Simulation summary

| compound | space group | method | remark | result |
|---|---|---|---|---|
| SrCu₂Si₂ | I4/mmm | WC | - | N(E) within ~0.2 eV of EF 0.320 states/eV per atom |
| RhRu₃ | P-6m2 | PBEsol | without LO-TO splitting | maximum zone-center phonon frequency (no LO-TO splitting) 271 cm^-1 |